DFT results

r2SCAN + SOC gives tetragonal Au₂CdF₈ (P4/mcc, No. 124) a spin splitting of the valence band of 0.00 meV, a spin-splitting parameter α of the valence band of 0.00 eV Å, a spin splitting of the conduction band of 0.00 meV and a conduction-band spin-splitting coefficient α of 0.00 eV Å.
r2SCAN + SOC gives orthorhombic In₄Te₃ (tetraindium tritelluride) (Pnnm, No. 58) a spin splitting of the valence band of 0.00 meV, a spin-splitting parameter α of the valence band of 0.00 eV Å, a spin splitting of the conduction band of 0.00 meV and a conduction-band spin-splitting coefficient α of 0.00 eV Å.
r2SCAN + SOC predicts that triclinic C₁₁H₉BrCl₂O₂ (P-1, No. 2) has a spin splitting of the valence band of 0.00 meV, a spin-splitting parameter α of the valence band of 0.00 eV Å, a spin splitting of the conduction band of 0.00 meV and a conduction-band spin-splitting coefficient α of 0.00 eV Å.
r2SCAN + SOC predicts that rhombohedral C₃H₉AlO₉ (R-3, No. 148) has a spin splitting of the valence band of 0.00 meV, a spin-splitting parameter α of the valence band of 0.00 eV Å, a spin splitting of the conduction band of 0.00 meV and a conduction-band spin-splitting coefficient α of 0.00 eV Å.